Relaxed structures from a DFT study of interstitial B at the Σ11 (113)[1-10] symmetric tilt grain boundary in fluorite CoSi2

They can include metastable forms and reference structures, such as a clean host or a free molecule. Learned potentials proposed many of the starting structures, and made any amorphous part.

A periodic cell (1 B, 60 Co and 120 Si atoms), relaxed in r2SCAN with the first 26 atoms held:
181
Lattice="9.3966 6.233 0 -5.638 6.233 0 0 0 24.167" pbc="T T T"
Si -1.751 3.025 0.036
Si 1.753 2.995 0.038
Si 3.632 9.229 0.038
Si 0.128 9.258 0.036
Si -3.774 4.719 1.103
Si 3.744 4.719 1.103
Si 0.012 4.784 1.135
Si 1.891 11.017 1.135
Si -1.89 6.442 1.382
Si 5.627 6.442 1.382
Si 0.009 0.153 1.489
Si 1.889 6.386 1.489
Si 1.903 6.186 22.574
Si 3.783 12.419 22.574
Si -1.891 6.326 22.694
Si 5.626 6.326 22.694
Co -0.003 2.228 22.853
Co 1.876 8.461 22.853
Si -3.765 4.527 23.04
Si 3.752 4.527 23.04
Si -0.001 4.692 23.037
Si 1.878 10.925 23.037
Co -3.831 6.83 24.094
Co 3.687 6.83 24.094
Co 0.06 6.886 24.142
Co 7.578 6.886 24.142
Co -1.873 4.106 2.028
Co 5.644 4.105 2.029
Co 1.87 4.043 2.05
Co 3.748 10.276 2.053
Si 1.883 1.764 2.29
Si -0.002 8.028 2.282
Si 3.761 7.996 2.282
Si 7.519 8.028 2.284
Si -0.011 3.477 3.279
Si 3.767 3.477 3.264
Si 1.866 9.717 3.284
Si 5.647 9.712 3.266
Co -1.875 7.432 3.448
Co 5.641 7.433 3.444
Co 0 1.202 3.481
Co 1.876 7.441 3.475
Si 1.879 5.183 4.045
Si 5.641 5.189 4.05
Si 3.758 11.416 4.048
Si -1.879 5.189 4.052
Si -3.75 6.867 4.726
Si -0.006 6.874 4.733
Si 3.763 6.86 4.706
Si 7.51 6.873 4.726
Co -3.758 4.61 5.244
Co -0.001 4.616 5.245
Co 3.762 4.61 5.236
Co 1.874 10.855 5.259
Si -1.879 8.54 5.543
Si 1.873 8.547 5.544
Si 5.645 8.537 5.535
Si 0.001 2.312 5.551
Si -1.877 4.029 6.423
Si 1.881 4.024 6.419
Si 5.63 4.04 6.435
Si 3.758 10.266 6.418
Co 1.882 1.725 6.737
Co -0.005 7.977 6.748
Co 3.761 7.955 6.704
Co 7.517 7.964 6.742
Si -3.761 5.71 7.24
Si 0 5.719 7.231
Si 3.751 5.711 7.228
Si 7.523 5.711 7.261
Si 0.004 1.151 7.932
Si 1.88 7.408 7.919
Si 5.632 7.39 7.929
Si -1.879 7.402 7.956
Co -1.866 5.143 8.484
Co 1.873 5.152 8.471
Co 5.62 5.153 8.501
Co 3.764 11.362 8.5
Si -1.88 2.854 8.724
Si 1.873 2.868 8.711
Si -0.006 9.102 8.729
Si 3.767 9.054 8.656
Si -0.014 4.523 9.63
Si 3.762 4.538 9.638
Si -3.679 4.559 9.647
Si 1.808 10.821 9.666
Co 0.008 2.257 9.975
Co -1.894 8.529 9.982
Co 1.909 8.531 9.977
Co 5.606 8.473 9.978
Si 1.84 6.225 10.415
Si -1.86 6.183 10.516
Si 9.393 6.23 10.498
Si 5.618 6.11 10.6
Co 3.782 10.187 10.764
Si 1.888 1.54 10.887
Si 3.748 7.774 10.931
Si 7.505 7.834 10.89
Si -0.002 7.932 10.938
Co -0.033 5.694 11.935
Si 0.275 3.341 12.018
Si 3.332 3.345 12.041
Co -3.769 5.627 12.035
Co 7.579 5.587 12.012
Si 5.649 9.465 12.044
B 1.817 4.867 12.061
Co 3.68 5.706 12.069
Si 1.968 9.471 12.101
Si 7.539 7.717 13.137
Si 1.848 1.524 13.173
Si -0.004 7.838 13.168
Si 3.778 7.797 13.209
Co -1.84 3.944 13.296
Si 5.649 6.07 13.48
Si -1.861 6.202 13.538
Si 3.76 12.337 13.55
Si 1.845 6.164 13.693
Co -0.019 2.242 14.099
Co 1.896 8.437 14.142
Co 5.686 8.441 14.095
Co -1.915 8.466 14.094
Si -3.806 4.5 14.439
Si 3.774 4.474 14.45
Si 1.87 10.729 14.368
Si 0.036 4.445 14.606
Si -1.883 2.748 15.415
Si 1.879 2.782 15.379
Si -0.009 9.031 15.359
Si 3.78 9.021 15.376
Co -1.892 5.073 15.598
Co 1.896 5.073 15.639
Co 5.643 5.08 15.556
Co 3.745 11.303 15.571
Si -0.004 1.082 16.12
Si -1.883 7.324 16.129
Si 5.644 7.318 16.135
Si 1.885 7.329 16.177
Si 7.513 5.627 16.823
Si -3.764 5.617 16.859
Si -0.011 5.646 16.876
Si 3.78 5.622 16.871
Co 1.875 1.635 17.337
Co -0.009 7.89 17.337
Co 3.773 7.881 17.347
Co 7.523 7.867 17.361
Si 5.633 3.953 17.645
Si 3.76 10.182 17.647
Si -1.886 3.943 17.67
Si 1.891 3.932 17.677
Si 0.004 2.205 18.528
Si -1.885 8.438 18.533
Si 1.882 8.445 18.522
Si 5.646 8.434 18.54
Co -0.001 4.513 18.838
Co 1.879 10.754 18.818
Co -3.761 4.499 18.864
Co 3.765 4.501 18.872
Si -3.766 6.759 19.337
Si 0.007 6.764 19.337
Si 3.754 6.76 19.339
Si 7.524 6.758 19.35
Si 3.754 11.298 20.047
Si -1.876 5.067 20.057
Si 1.877 5.07 20.051
Si 5.648 5.068 20.054
Co 0.001 1.076 20.597
Co -1.877 7.301 20.593
Co 1.88 7.316 20.593
Co 5.64 7.302 20.6
Si -0.007 3.39 20.772
Si 3.765 3.355 20.833
Si 1.872 9.632 20.764
Si 5.643 9.59 20.831
Si 1.952 1.628 21.769
Si -0.08 7.883 21.788
Si 3.831 7.862 21.773
Si 7.437 7.882 21.791
Co 1.851 3.911 22.086
Co -1.855 3.963 22.1
Co 5.664 3.962 22.099
Co 3.728 10.144 22.084

A periodic cell (60 Co and 120 Si atoms), relaxed in r2SCAN with the first 26 atoms held:
180
Lattice="9.3966 6.233 0 -5.638 6.233 0 0 0 24.167" pbc="T T T"
Si -1.751 3.025 0.036
Si 1.753 2.995 0.038
Si 3.632 9.229 0.038
Si 0.128 9.258 0.036
Si -3.774 4.719 1.103
Si 3.744 4.719 1.103
Si 0.012 4.784 1.135
Si 1.891 11.017 1.135
Si -1.89 6.442 1.382
Si 5.627 6.442 1.382
Si 0.009 0.153 1.489
Si 1.889 6.386 1.489
Si 1.903 6.186 22.574
Si 3.783 12.419 22.574
Si -1.891 6.326 22.694
Si 5.626 6.326 22.694
Co -0.003 2.228 22.853
Co 1.876 8.461 22.853
Si -3.765 4.527 23.04
Si 3.752 4.527 23.04
Si -0.001 4.692 23.037
Si 1.878 10.925 23.037
Co -3.831 6.83 24.094
Co 3.687 6.83 24.094
Co 0.06 6.886 24.142
Co 7.578 6.886 24.142
Co -1.871 4.105 2.032
Co 5.643 4.104 2.033
Co 1.871 4.042 2.055
Co 3.749 10.275 2.054
Si 1.884 1.762 2.295
Si -0.001 8.027 2.287
Si 3.762 7.995 2.287
Si 7.52 8.027 2.289
Si -0.008 3.478 3.291
Si 3.767 3.479 3.278
Si 1.868 9.711 3.287
Si 5.649 9.709 3.271
Co 5.642 7.427 3.447
Co 0.002 1.2 3.486
Co -1.872 7.43 3.455
Co 1.878 7.434 3.48
Si -1.871 5.183 4.062
Si 1.882 5.175 4.056
Si 5.639 5.181 4.061
Si 3.762 11.409 4.055
Si -3.747 6.862 4.734
Si -0.002 6.867 4.738
Si 3.766 6.854 4.713
Si 7.512 6.863 4.728
Co -3.75 4.602 5.253
Co 0.009 4.612 5.269
Co 3.76 4.607 5.263
Co 1.877 10.843 5.265
Si 5.644 8.527 5.541
Si 0.006 2.305 5.56
Si -1.87 8.533 5.554
Si 1.882 8.536 5.553
Si -1.87 4.021 6.441
Si 5.634 4.025 6.45
Si 3.763 10.248 6.423
Si 1.884 4.028 6.46
Co 1.889 1.721 6.748
Co 3.762 7.936 6.716
Co 7.516 7.949 6.745
Co 0.011 7.958 6.754
Si -3.748 5.701 7.25
Si 0.021 5.702 7.272
Si 3.746 5.692 7.277
Si 7.524 5.694 7.269
Si 0.008 1.136 7.928
Si -1.869 7.386 7.949
Si 5.634 7.371 7.94
Si 1.889 7.383 7.96
Co -1.848 5.135 8.513
Co 5.622 5.128 8.522
Co 3.771 11.346 8.499
Co 1.88 5.141 8.561
Si -1.882 2.848 8.721
Si 1.883 2.86 8.73
Si 3.768 9.032 8.67
Si 0.016 9.081 8.736
Si -3.672 4.546 9.646
Si 0.007 4.549 9.734
Si 1.819 10.783 9.674
Si 3.756 4.552 9.753
Co -0.005 2.247 9.958
Co -1.865 8.499 9.968
Co 1.918 8.488 10.009
Co 5.615 8.462 9.985
Si -5.611 6.225 10.498
Si -1.881 6.176 10.537
Si 1.865 6.114 10.624
Si 5.644 6.089 10.594
Co 3.797 10.186 10.761
Si 1.896 1.606 10.903
Si 3.766 7.732 10.941
Si 7.509 7.779 10.873
Si 0.012 7.87 10.937
Si 3.783 3.232 12.049
Si -0.138 3.255 11.985
Co 7.606 5.59 12.017
Co -3.774 5.663 12.043
Co -0.084 5.656 12.036
Si 5.634 9.464 12.046
Co 3.777 5.61 12.075
Si 2.023 9.448 12.106
Si 7.53 7.72 13.132
Si 1.837 1.631 13.15
Si -0.007 7.806 13.186
Si 3.785 7.751 13.21
Co -1.913 3.966 13.318
Si 1.871 6.084 13.498
Si 5.676 6.062 13.495
Si -1.921 6.228 13.566
Si 3.769 12.368 13.559
Co -0.047 2.281 14.092
Co 1.895 8.411 14.123
Co 5.681 8.436 14.096
Co -1.906 8.467 14.119
Si 3.753 4.52 14.347
Si 0.063 4.558 14.404
Si 1.873 10.714 14.36
Si -3.837 4.503 14.455
Si -1.891 2.767 15.42
Si 1.863 2.811 15.361
Si 0.002 9.026 15.36
Si 3.77 9.02 15.366
Co 5.635 5.068 15.547
Co -1.893 5.086 15.584
Co 1.897 5.086 15.574
Co 3.734 11.314 15.573
Si -0.014 1.099 16.111
Si -1.884 7.327 16.138
Si 1.88 7.321 16.145
Si 5.638 7.314 16.128
Si -0.003 5.636 16.824
Si 3.772 5.621 16.835
Si 7.503 5.628 16.82
Si -3.766 5.626 16.855
Co 1.867 1.648 17.323
Co -0.005 7.883 17.337
Co 3.765 7.881 17.338
Co 7.514 7.87 17.357
Si 1.886 3.953 17.639
Si 5.63 3.95 17.636
Si 3.755 10.183 17.644
Si -1.888 3.953 17.657
Si -0.002 2.211 18.52
Si -1.888 8.442 18.523
Si 1.881 8.444 18.517
Si 5.638 8.437 18.535
Co 0.001 4.521 18.816
Co 1.875 10.754 18.817
Co -3.763 4.504 18.858
Co 3.758 4.507 18.853
Si -3.77 6.765 19.326
Si 0.005 6.766 19.331
Si 3.753 6.763 19.331
Si 7.522 6.759 19.346
Si -1.874 5.069 20.048
Si 1.874 5.069 20.041
Si 5.641 5.068 20.047
Si 3.751 11.3 20.045
Co 0.001 1.081 20.592
Co -1.88 7.304 20.586
Co 1.88 7.314 20.591
Co 5.638 7.303 20.596
Si -0.006 3.398 20.761
Si 3.762 3.36 20.822
Si 1.872 9.63 20.761
Si 5.641 9.592 20.826
Si 1.952 1.628 21.768
Si -0.081 7.883 21.782
Si 3.829 7.862 21.77
Si 7.436 7.884 21.789
Co 1.85 3.912 22.081
Co -1.854 3.964 22.096
Co 5.662 3.963 22.096
Co 3.728 10.145 22.083

A slab (1 B, 60 Co and 120 Si atoms, net moment 1.9 μB), relaxed in r2SCAN with the first 26 atoms held:
181
Lattice="9.3966 6.233 0 -5.638 6.233 0 0 0 36.9" pbc="T T F"
Si 1.898 6.158 16.86
Si 3.777 12.391 16.86
Si -1.894 6.297 16.988
Si 5.623 6.297 16.988
Co -0.006 2.196 17.152
Co 1.874 8.429 17.152
Si -3.769 4.502 17.34
Si 3.748 4.502 17.34
Si -0.004 4.662 17.339
Si 1.875 10.895 17.339
Co -3.834 6.801 18.39
Co 3.683 6.801 18.39
Co 0.057 6.857 18.439
Co 7.574 6.857 18.439
Si -1.757 2.994 18.504
Si 1.75 2.966 18.503
Si 0.123 9.226 18.504
Si 3.63 9.199 18.503
Si -3.775 4.689 19.567
Si 3.742 4.689 19.567
Si 0.009 4.753 19.599
Si 1.889 10.986 19.599
Si -1.894 6.41 19.857
Si 5.624 6.41 19.857
Si 0.006 0.122 19.954
Si 1.886 6.355 19.954
Si -0.045 3.308 6.503
Si 1.834 9.541 6.502
Co 0.043 5.592 6.836
Co 7.56 5.592 6.836
Si 0.107 7.9 7.226
Si 7.625 7.9 7.226
Si 1.734 1.737 7.259
Si 3.613 7.971 7.258
Si -1.783 6.137 7.972
Si 5.734 6.136 7.973
Si -5.604 6.227 7.971
Si 1.913 6.227 7.971
Co -1.922 8.365 8.243
Co 5.595 8.364 8.243
Co -0.018 2.237 8.615
Co 1.861 8.469 8.614
Si -3.781 4.382 8.698
Si 3.737 4.382 8.699
Si 0.026 4.477 8.771
Si 1.905 10.71 8.771
Si -1.976 2.722 9.588
Si 1.931 2.734 9.623
Si -0.096 8.955 9.588
Si 3.81 8.967 9.623
Co -1.923 5.003 9.905
Co 1.918 5.003 9.946
Co 5.594 5.003 9.906
Co 3.797 11.236 9.946
Si -1.896 7.275 10.334
Si 5.621 7.275 10.334
Si -0.006 0.995 10.457
Si 1.873 7.229 10.456
Si -0.017 5.571 11.12
Si 7.501 5.571 11.12
Si -3.75 5.572 11.176
Si 3.768 5.572 11.176
Co 1.9 1.593 11.616
Co -0.039 7.818 11.599
Co 3.779 7.826 11.616
Co 7.478 7.818 11.598
Si -1.896 3.873 11.955
Si 1.89 3.88 11.966
Si 5.622 3.873 11.956
Si 3.769 10.113 11.966
Si -0.014 2.16 12.794
Si -1.883 8.397 12.834
Si 1.866 8.393 12.794
Si 5.634 8.397 12.834
Co -0.008 4.466 13.11
Co 1.871 10.7 13.11
Co -3.758 4.452 13.177
Co 3.759 4.452 13.177
Si -3.767 6.714 13.621
Si 0 6.715 13.614
Si 3.75 6.714 13.621
Si 7.517 6.715 13.613
Si -1.875 5.024 14.346
Si 1.865 5.026 14.339
Si 5.642 5.024 14.346
Si 3.744 11.259 14.338
Co -0.006 1.048 14.874
Co -1.88 7.261 14.884
Co 1.873 7.281 14.875
Co 5.638 7.261 14.885
Si 3.762 3.315 15.136
Si -0.011 3.357 15.059
Si 5.642 9.548 15.135
Si 1.868 9.59 15.059
Si 1.946 1.595 16.057
Si -0.082 7.85 16.075
Si 3.825 7.829 16.056
Si 7.436 7.85 16.075
Co -1.856 3.929 16.399
Co 1.845 3.879 16.381
Co 5.661 3.929 16.4
Co 3.724 10.113 16.381
Co 1.87 4.015 20.518
Co -1.876 4.076 20.497
Co 5.638 4.081 20.502
Co 3.749 10.251 20.52
Si 1.879 1.736 20.759
Si -0.009 8.003 20.756
Si 3.759 7.973 20.753
Si 7.513 7.997 20.756
Si -0.011 3.442 21.737
Si 1.866 9.692 21.746
Si 5.646 9.692 21.746
Si 3.762 3.467 21.757
Co -1.886 7.416 21.936
Co 1.879 7.416 21.942
Co 5.633 7.413 21.927
Co 0.002 1.174 21.953
Si -1.885 5.173 22.513
Si 1.879 5.167 22.508
Si 5.615 5.17 22.529
Si 3.766 11.39 22.518
Si 7.511 6.849 23.202
Si -3.755 6.852 23.229
Si -0.004 6.868 23.208
Si 3.757 6.85 23.2
Co -3.747 4.586 23.735
Co 0.005 4.599 23.681
Co 1.869 10.836 23.709
Co 3.731 4.606 23.754
Si 0.015 2.297 24.018
Si -1.898 8.533 24.027
Si 1.879 8.54 24.002
Si 5.624 8.51 24.025
Si -1.85 4.01 24.88
Si 1.848 4.003 24.931
Si 5.627 4.057 24.903
Si 3.747 10.234 24.865
Co 3.72 7.921 25.227
Co 7.534 7.949 25.209
Co 0.012 8.013 25.205
Co 1.873 1.712 25.27
Si 0.02 5.776 25.602
Si -3.686 5.698 25.712
Si 7.52 5.706 25.704
Si 3.669 5.69 25.766
Si -1.849 7.381 26.403
Si 5.625 7.409 26.427
Si -0.005 1.147 26.473
Si 1.841 7.426 26.48
Co -1.677 5.122 26.943
Co 5.62 5.19 26.941
Co 3.769 11.36 26.892
Co 1.686 5.129 27.017
Si -1.877 2.797 27.174
Si 0.009 9.131 27.223
Si 3.738 9.062 27.15
Si 1.803 2.815 27.297
Si -3.699 4.625 27.958
Si 3.715 4.524 28.055
Si 1.818 10.84 28.094
Co 5.61 8.635 28.346
Co -1.859 8.477 28.368
Co 1.896 8.63 28.522
Co -0.114 2.151 28.569
Si 0.389 4.341 28.863
Si -5.602 6.234 28.948
Si 1.853 6.466 28.895
Si -1.805 6.27 28.99
Si 5.588 6.325 28.959
Co -1.838 3.969 29.189
Co 3.765 10.215 29.192
Si -0.018 8.146 29.544
Si 1.92 1.661 29.611
Si 7.367 7.866 29.608
Si 3.8 7.954 29.697
Co -3.712 5.605 29.969
Co 3.641 5.71 29.992
B 1.921 4.831 30.065
Si 3.436 3.442 30.416
Si 5.65 9.642 30.503

A slab (60 Co and 120 Si atoms, net moment 2.3 μB), relaxed in r2SCAN with the first 26 atoms held:
180
Lattice="9.3966 6.233 0 -5.638 6.233 0 0 0 36.9" pbc="T T F"
Si 1.898 6.158 16.86
Si 3.777 12.391 16.86
Si -1.894 6.297 16.988
Si 5.623 6.297 16.988
Co -0.006 2.196 17.152
Co 1.874 8.429 17.152
Si -3.769 4.502 17.34
Si 3.748 4.502 17.34
Si -0.004 4.662 17.339
Si 1.875 10.895 17.339
Co -3.834 6.801 18.39
Co 3.683 6.801 18.39
Co 0.057 6.857 18.439
Co 7.574 6.857 18.439
Si -1.757 2.994 18.504
Si 1.75 2.966 18.503
Si 0.123 9.226 18.504
Si 3.63 9.199 18.503
Si -3.775 4.689 19.567
Si 3.742 4.689 19.567
Si 0.009 4.753 19.599
Si 1.889 10.986 19.599
Si -1.894 6.41 19.857
Si 5.624 6.41 19.857
Si 0.006 0.122 19.954
Si 1.886 6.355 19.954
Si -0.045 3.308 6.502
Si 1.834 9.541 6.502
Co 0.043 5.592 6.836
Co 7.56 5.593 6.836
Si 0.107 7.9 7.226
Si 7.625 7.9 7.226
Si 1.734 1.738 7.258
Si 3.613 7.971 7.258
Si -1.783 6.137 7.972
Si 5.734 6.137 7.972
Si -5.604 6.227 7.971
Si 1.913 6.227 7.971
Co -1.922 8.365 8.243
Co 5.595 8.365 8.243
Co -0.018 2.237 8.614
Co 1.861 8.47 8.614
Si -3.781 4.382 8.698
Si 3.736 4.382 8.699
Si 0.026 4.477 8.771
Si 1.905 10.71 8.771
Si -1.976 2.723 9.588
Si 1.93 2.734 9.623
Si -0.096 8.956 9.588
Si 3.81 8.967 9.623
Co -1.923 5.003 9.905
Co 1.917 5.004 9.946
Co 5.594 5.003 9.905
Co 3.797 11.236 9.946
Si -1.897 7.275 10.334
Si 5.621 7.276 10.334
Si -0.006 0.995 10.457
Si 1.873 7.229 10.456
Si -0.017 5.571 11.12
Si 7.501 5.571 11.12
Si -3.75 5.572 11.176
Si 3.768 5.572 11.176
Co 1.9 1.593 11.616
Co -0.039 7.818 11.599
Co 3.779 7.826 11.616
Co 7.478 7.818 11.599
Si -1.896 3.873 11.955
Si 1.89 3.88 11.966
Si 5.622 3.873 11.955
Si 3.769 10.113 11.966
Si -0.014 2.16 12.794
Si -1.883 8.397 12.834
Si 1.866 8.393 12.794
Si 5.634 8.397 12.834
Co -0.008 4.467 13.11
Co 1.872 10.7 13.11
Co -3.758 4.452 13.177
Co 3.759 4.452 13.177
Si -3.767 6.714 13.621
Si 0 6.715 13.613
Si 3.75 6.714 13.621
Si 7.517 6.715 13.614
Si -1.875 5.024 14.346
Si 1.865 5.026 14.338
Si 5.642 5.024 14.346
Si 3.744 11.259 14.338
Co -0.006 1.048 14.875
Co -1.88 7.261 14.884
Co 1.873 7.281 14.874
Co 5.637 7.261 14.885
Si 3.762 3.315 15.136
Si -0.011 3.358 15.059
Si 5.642 9.548 15.136
Si 1.868 9.591 15.059
Si 1.946 1.595 16.058
Si 3.825 7.829 16.056
Si 7.436 7.85 16.076
Si -0.082 7.85 16.075
Co -1.856 3.929 16.399
Co 1.845 3.88 16.38
Co 5.661 3.929 16.399
Co 3.724 10.113 16.38
Co 1.87 4.016 20.518
Co -1.876 4.077 20.498
Co 5.64 4.078 20.499
Co 3.748 10.25 20.517
Si 1.878 1.738 20.764
Si -0.006 8 20.759
Si 3.757 7.972 20.756
Si 7.511 7.999 20.756
Si -0.012 3.454 21.748
Si 3.764 3.461 21.747
Si 1.868 9.686 21.746
Si 5.644 9.692 21.742
Co -1.881 7.415 21.936
Co 1.879 7.412 21.947
Co 5.633 7.414 21.927
Co -0.006 1.179 21.951
Si -1.885 5.171 22.517
Si 1.88 5.162 22.514
Si 5.625 5.17 22.521
Si 3.754 11.394 22.512
Si 3.761 6.85 23.208
Si -3.76 6.855 23.212
Si -0.001 6.857 23.214
Si 7.506 6.853 23.206
Co -3.764 4.593 23.719
Co 0.002 4.6 23.708
Co 3.752 4.598 23.733
Co 1.869 10.833 23.707
Si -0.006 2.299 24.015
Si -1.891 8.527 24.031
Si 1.881 8.533 24.009
Si 5.624 8.519 24.021
Si -1.873 4.023 24.878
Si 1.873 4.008 24.904
Si 5.637 4.028 24.902
Si 3.744 10.244 24.882
Co 1.846 1.721 25.241
Co 3.734 7.938 25.231
Co 0.022 7.974 25.223
Co 7.522 7.958 25.218
Si -3.77 5.713 25.695
Si 0.014 5.721 25.685
Si 3.746 5.697 25.73
Si 7.516 5.721 25.684
Si -1.878 7.362 26.36
Si 5.625 7.411 26.439
Si -0.015 1.169 26.494
Si 1.868 7.413 26.503
Co -1.827 5.137 26.913
Co 5.666 5.174 26.948
Co 3.704 11.371 26.922
Co 1.847 5.141 26.956
Si -1.88 2.829 27.166
Si 0.042 9.102 27.231
Si 3.721 9.061 27.178
Si 1.818 2.836 27.265
Si -3.759 4.663 27.981
Si 0.061 4.524 28.143
Si 3.769 4.53 28.082
Si 1.803 10.78 28.143
Co -1.877 8.502 28.268
Co 5.617 8.653 28.367
Co -0.076 2.275 28.571
Co 1.896 8.537 28.58
Si 0.036 0.068 28.936
Si 1.98 6.301 28.878
Si 5.617 6.37 28.906
Si -1.811 6.328 28.999
Co -1.895 4.006 29.207
Co 3.748 10.23 29.218
Si 1.956 1.763 29.622
Si 7.404 7.928 29.61
Si -0.082 8.113 29.583
Si 3.817 7.948 29.735
Co -3.731 5.679 29.971
Co 3.783 5.671 30.019
Si 3.702 3.401 30.37
Si 5.624 9.706 30.53

A slab (1 B, 60 Co and 120 Si atoms, net moment 1.6 μB), relaxed in r2SCAN with the first 26 atoms held:
181
Lattice="9.3966 6.233 0 -5.638 6.233 0 0 0 36.9" pbc="T T F"
Si 1.898 6.158 16.86
Si 3.777 12.391 16.86
Si -1.894 6.297 16.988
Si 5.623 6.297 16.988
Co -0.006 2.196 17.152
Co 1.874 8.429 17.152
Si -3.769 4.502 17.34
Si 3.748 4.502 17.34
Si -0.004 4.662 17.339
Si 1.875 10.895 17.339
Co -3.834 6.801 18.39
Co 3.683 6.801 18.39
Co 0.057 6.857 18.439
Co 7.574 6.857 18.439
Si -1.757 2.994 18.504
Si 1.75 2.966 18.503
Si 0.123 9.226 18.504
Si 3.63 9.199 18.503
Si -3.775 4.689 19.567
Si 3.742 4.689 19.567
Si 0.009 4.753 19.599
Si 1.889 10.986 19.599
Si -1.894 6.41 19.857
Si 5.624 6.41 19.857
Si 0.006 0.122 19.954
Si 1.886 6.355 19.954
Si 0.387 3.298 6.506
Si 1.782 9.523 6.495
Co 7.502 5.567 6.768
Co 0.339 5.47 7.017
Si 7.558 7.779 7.208
Si 0.112 7.873 7.231
Si 3.668 8.162 7.205
Si 1.734 1.508 7.274
Co -1.75 3.838 7.569
B 1.962 4.58 7.761
Si -1.659 6.121 7.878
Si 5.689 6.179 7.941
Si 2.101 6.549 7.901
Si 3.751 12.392 7.9
Co -1.94 8.29 8.249
Co 5.643 8.429 8.251
Co -0.086 2.15 8.563
Si 3.798 4.325 8.616
Si -3.794 4.421 8.677
Co 1.868 8.581 8.688
Si 1.882 10.785 8.739
Si 0.043 4.345 8.942
Si 1.887 2.663 9.618
Si -0.13 8.945 9.591
Si 3.85 8.989 9.635
Si -1.96 2.681 9.668
Co -1.919 4.991 9.898
Co 1.964 5.005 9.853
Co 5.561 5.016 9.873
Co 3.793 11.256 9.919
Si -1.896 7.245 10.345
Si 5.614 7.28 10.332
Si -0.006 1.001 10.462
Si 1.881 7.234 10.467
Si 0.008 5.58 11.12
Si 7.489 5.561 11.113
Si -3.743 5.569 11.175
Si 3.759 5.584 11.18
Co 1.898 1.588 11.622
Co -0.04 7.82 11.592
Co 3.78 7.832 11.621
Co 7.48 7.8 11.624
Si 1.899 3.884 11.935
Si 5.614 3.881 11.94
Si -1.9 3.874 11.963
Si 3.767 10.125 11.957
Si -0.012 2.157 12.8
Si -1.883 8.397 12.833
Si 1.866 8.396 12.796
Si 5.633 8.396 12.842
Co 0.001 4.471 13.094
Co 1.867 10.698 13.102
Co -3.761 4.453 13.176
Co 3.754 4.457 13.168
Si -3.766 6.714 13.624
Si 0 6.719 13.616
Si 3.752 6.718 13.623
Si 7.517 6.708 13.632
Si -1.87 5.024 14.343
Si 1.864 5.026 14.336
Si 5.638 5.023 14.343
Si 3.742 11.258 14.337
Co -0.007 1.047 14.879
Co -1.879 7.261 14.885
Co 1.872 7.281 14.873
Co 5.637 7.26 14.889
Si 3.761 3.317 15.131
Si -0.007 3.36 15.052
Si 5.641 9.548 15.136
Si 1.869 9.591 15.057
Si 1.947 1.595 16.061
Si 3.824 7.829 16.061
Si -0.083 7.851 16.078
Si 7.434 7.85 16.083
Co -1.855 3.93 16.397
Co 1.845 3.879 16.379
Co 5.66 3.93 16.397
Co 3.724 10.114 16.381
Co 1.869 4.017 20.518
Co -1.876 4.078 20.498
Co 5.641 4.078 20.5
Co 3.748 10.25 20.517
Si 1.877 1.738 20.764
Si -0.006 8 20.758
Si 3.76 7.971 20.758
Si 7.512 7.999 20.759
Si -0.012 3.453 21.746
Si 3.763 3.46 21.745
Si 1.868 9.688 21.747
Si 5.643 9.691 21.742
Co -1.882 7.416 21.932
Co 1.877 7.413 21.946
Co 5.636 7.414 21.93
Co -0.005 1.179 21.952
Si -1.888 5.171 22.518
Si 1.879 5.162 22.513
Si 5.631 5.171 22.522
Si 3.753 11.396 22.51
Si 3.761 6.847 23.203
Si -3.758 6.853 23.214
Si -0.004 6.856 23.212
Si 7.509 6.859 23.22
Co -3.768 4.592 23.718
Co 0.001 4.597 23.702
Co 3.755 4.596 23.728
Co 1.875 10.835 23.71
Si -0.012 2.299 24.017
Si -1.893 8.526 24.029
Si 1.878 8.536 24.005
Si 5.628 8.52 24.028
Si -1.875 4.011 24.872
Si 1.871 4.006 24.896
Si 5.64 4.032 24.899
Si 3.748 10.243 24.886
Co 1.839 1.721 25.239
Co 3.728 7.936 25.221
Co 0.022 7.977 25.221
Co 7.526 7.964 25.242
Si -3.779 5.711 25.701
Si 0.025 5.726 25.675
Si 3.752 5.698 25.726
Si 7.535 5.721 25.691
Si -1.884 7.371 26.369
Si 5.628 7.407 26.429
Si -0.018 1.169 26.506
Si 1.861 7.41 26.499
Co -1.828 5.147 26.869
Co 1.844 5.14 26.941
Co 5.679 5.172 26.937
Co 3.721 11.358 26.945
Si -1.872 2.87 27.234
Si 0.043 9.112 27.217
Si 3.696 9.062 27.169
Si 1.803 2.852 27.259
Si -3.677 4.648 28.019
Si -0.021 4.527 28.138
Si 3.772 4.563 28.075
Co -1.881 8.546 28.249
Si 1.81 10.783 28.174
Co 5.571 8.631 28.34
Co -0.056 2.275 28.58
Co 1.873 8.533 28.578
Si 0.04 0.058 28.929
Si -1.825 6.307 28.913
Si 1.963 6.281 28.868
Si 5.641 6.369 28.906
Co 3.789 10.21 29.233
Si 1.984 1.792 29.607
Si -0.109 8.09 29.56
Si 7.388 8.057 29.579
Si 3.789 7.93 29.684
Co -3.73 5.728 29.964
Co 3.786 5.678 30.019
Si 3.726 3.405 30.361
Si 5.818 9.773 30.392
